Q: What does GGA-PBEsol give for triclinic BiSb5O8S (space group P1, #1)?
A: The avg. distance from Sb to its 5 NNs is 2.293 Å.